DFT results

- amorphous InGaZnO4, Zn atom (bonded to 4 O; 3.78 Å from the defect) at interstitial H (charge -1; as a hydroxyl; nearest metals Ga at 2.4 Å, In at 2.6 Å, Ga at 2.7 Å, Zn at 2.8 Å and In at 3.3 Å): HSE06 on r2SCAN geometries (remark: such values missed their lab check; a learned potential made the glass; it may ionize in a larger cell; metals trap two of the electrons, and in HSE06 such forms are almost never as stable as charge +1) ⁶⁷Zn quadrupole coupling constant (C_Q) 29.0 MHz
- the gas-phase reaction ZrCl3(NEtMe) → ZrCl2(NEtMe) + Cl: ωB97M-V//PBE0-D3(BJ) in PySCF (remark: not checked against measurements) bond-breaking enthalpy at 298 K 488.2 kJ/mol
- gas-phase oxygen transfer Ru(tmm)(CO)2 + N2O → RuO(tmm)(CO)2 + N2, tmm: trimethylenemethane: r2SCAN-D4//ωB97X-D3(BJ) (remark: the same calculation in ωB97M-V missed its lab check on transition metals' reaction enthalpies; a species has a lower, rearranged form) enthalpy change from reactants to products at 298 K -78.0 kJ/mol
- amorphous SiO2 film surface with an areal OH density of 4.1/nm², bis(cyclopentadienyl)dimethylhafnium adsorbed on a full inhibitor layer of acetic acid (bound by AcOH + OH* → C2H3O2* + H2O; 3.4 per nm²), lateral cell area 1.45 nm², under 10 Pa of gas: transition-state theory on optB88-vdW//r2SCAN+rVV10 (remark: not checked against measurements; one patch of a glass that a learned potential made; the slab has a lower form; with estimated vibrations) log10(equilibrium coverage) of the molecularly adsorbed species at 250 °C, as a fraction of sites and with reactions neglected -5.0
- D023 Al3Zr (I4/mmm), (110) top surface, current in that plane and perpendicular to [1-10], single crystal with fully diffuse surfaces, D023 structure: r2SCAN + a Boltzmann size-effect model (remark: not checked against measurements; its bulk resistivity comes from a calculation that missed its lab check) electrical resistivity as a 5 nm thin film at 295 K 54.6 μΩ-cm, electrical resistivity as a 10 nm thin film at 295 K 36.5 μΩ-cm, electrical resistivity as a 20 nm thin film at 295 K 26.2 μΩ-cm
- ScF3(100) surface at its five-coordinated site, ligand transfer F* + Si(CH3)4 → CH3* + SiF(CH3)3, which hands CH3 to a top Sc atom (originally bonded to 5 F), lateral cell area of 1.62 nm²: HSE06-D3(BJ)//r2SCAN+rVV10 (remark: r2SCAN+rVV10 missed its lab check on barriers) activation energy from the adsorbed state 1.97 eV, energy of the transition state relative to the isolated reactants 1.09 eV, reverse barrier height referenced to the adsorbed products 0.98 eV
- one Al atom on free-standing monolayer 1H-MoTe2 with two Te vacancies, one in each face and as close as they can be: rev-vdW-DF2 on r2SCAN+rVV10 geometries (remark: not checked against measurements; may not be converged; a trap on the path costs more to leave; leaving the opening costs more) cross-layer diffusion barrier starting at the landing site 0.32 eV
- fluorine-passivated Si(100)-2×1 surface with a single F on every dimer atom, reacted XeF2 (split into Xe (with no bond to the surface) and 2 × F (on Si)), surface coverage 0.85 nm⁻²: r2SCAN on r2SCAN+rVV10 geometries (remark: other products may be lower) ΔE_vac (adsorbate-covered minus adsorbate-free surface) -0.03 eV
- gas-phase dissociative electron attachment e⁻ + TaCl4(dmp) → TaCl3(dmp) + Cl⁻, dmp: 3-dimethylaminopropyl: B2GP-PLYP-D3(BJ)//ωB97X-D3(BJ) (remark: not checked against measurements) thermochemical threshold at 0 K 0.43 eV
- reaction Ru(dmpd)2* → Ru(dmpd)* + dmpd* on Ru(10-11), dmpd: 2,4-dimethylpentadienyl: optB88-vdW//rev-vdW-DF2 (remark: this method puts whole depositions too far uphill) energy change of the surface reaction, each species adsorbed on its own -4.20 eV
- pristine W(110), full inhibitor layer of methoxytrimethylsilane (bound by SiMe3(OMe) → SiC4H11O* + ½ H2), A = 1.48 nm², θ = 2.7 molecules nm⁻²: rev-vdW-DF2//r2SCAN+rVV10 (remark: r2SCAN+rVV10 missed its lab check on layers' densities and losses; a molecule has in effect broken) reaction energy per molecule, averaged over the layer -1.03 eV, reaction energy for re-adsorption of the most weakly bound molecule -0.85 eV
- bare (010) surface of β-Ga2O3, ligand transfer O* + PCl3 → O-PCl2* + Cl*, which hands Cl to a top Ga atom (originally bonded to 3 O), lateral cell area of 1.37 nm²: ωB97M-V//r2SCAN+rVV10 (remark: not checked against measurements; the surface is metastable, as it has a lower form) E_ads before reaction (negative = bound) -1.18 eV, E(product) − E(separated reactants) -3.54 eV